Computed values

r2SCAN+rVV10 predicts that the W/o-Hf0.5Zr0.5O2/W stack in short circuit ((001)-oriented Pca2_1 film, (110)-oriented metal) (thickness: 8 cation planes, alloy: ordered, electrodes: bcc W strained to the film, model: abrupt, single-domain, P reference: cubic fluorite, top interface: 1/2 added O per outermost cation) (remark: not checked against measurements; such voltages were far off in lab checks, mostly with the wrong sign) has an internal bias voltage at zero displacement field (top minus bottom electron barrier height) of -0.20 V.